First-principles data

GGA-PBEsol predicts that RuCoNi2Si8 (P4/mmm) has an E_form of -0.5 eV/atom.
PET-OMAD-S (machine-learned potential) gives PdPtZn₁₀ (No. 12) an E_form of -0.3 eV/atom.
MS2 gives BeCd₃Se₄ (No. 215) (remark: doubtful: it includes the strain energy of another functional's geometry) an E_form of -0.6 eV/atom.
PET-MAD-S 1.6 (machine-learned potential) predicts that YZrZnCd (No. 139) has an E_form of -0.2 eV/atom.
MACE-MPA-0 (machine-learned potential) predicts that Ag₄CuAu₃As₄ (No. 121) has an E_form of 0.1 eV/atom.
GGA-PBEsol predicts that V₃Pd₆Zn₂Cd (No. 65) has an E_form of -0.3 eV/atom.
PET-OMat-S (machine-learned potential) predicts that PtRuAl₂ (No. 225) has an E_form of -0.9 eV/atom.
r²SCAN predicts that RbYS2 (R3m) has an E_form of -2.2 eV/atom.